* (101) surface of α-cristobalite SiO2 with 4.9 Q³ silanols/nm², band of the Mo-Cl stretch of Cl bonded to Mo (mixed with the skeletal bend at Mo bonded to Cl and three O; one mode per cell) at the reacting site after the step O-SiMe3* + MoO2Cl2 → O-MoO2Cl* + SiMe3Cl (earlier: SiMe3(NMe2) binds at O-H and loses NMe2 as HNMe2), slab model with a cell area of 1.6 nm²: PBEsol (remark: not checked against measurements; the product may have lower forms; less sure, as it couples to atoms that were held; rough, from few k-points) infrared intensity (per cell, summed over both in-plane directions) 79 km/mol